DFT (r2SCAN) run on PdIn (space group C2/m) finished: bulk modulus B = 119 GPa
MACE-MPA-0 (machine-learned potential) run on K4CdZnSn2 (space group C2/m) finished: bulk modulus B = 13 GPa
hybrid DFT (HSE06) run on Ru2CuNiAl4 (space group P4mm) finished: bulk modulus B = 174 GPa
DFT-PBEsol run on HfScAl (space group P63/mmc) finished: bulk modulus B = 93 GPa
MACE-MPA-0 (machine-learned potential) run on YbBiO2 (space group R-3m) finished: bulk modulus B = 93 GPa
DFT (r2SCAN) run on TiIr7 (space group Fm-3m) finished: bulk modulus B = 350 GPa
BEEF-vdW run on Mg3Cd2ZnS6 (space group P-4m2) finished: bulk modulus B = 55 GPa
DFT-PBEsol run on Sc5Bi4S (space group I4/mmm) finished: bulk modulus B = 67 GPa
PET-OMat-S (machine-learned potential) run on RuIr3Ni4Ge4 (space group P3m1) finished: bulk modulus B = 162 GPa
SevenNet-0 (machine-learned potential) run on Ru2AgCu4 (space group R3m) finished: bulk modulus B = 123 GPa
SevenNet-0+D3(BJ) (machine-learned potential) run on Li2SnO3 (space group Cmc21) finished: bulk modulus B = 65 GPa
PET-MAD-S 1.6 (machine-learned potential) run on Al6N3As2Sb (space group Cm) finished: bulk modulus B = 106 GPa
PET-OMat-S (machine-learned potential) run on WNi5Al4 (space group P4/mmm) finished: bulk modulus B = 177 GPa
DFT (r2SCAN) run on NbPt2 (space group Immm) finished: bulk modulus B = 263 GPa
DFT (r2SCAN) run on MAX-phase Cr2AlC finished: bulk modulus B = 205 GPa [experimental value: bulk modulus = 165 GPa (MAX phase)]
MACE-MPA-0 (machine-learned potential) run on Sr2Sc2O5 (space group C2/m) finished: bulk modulus B = 85 GPa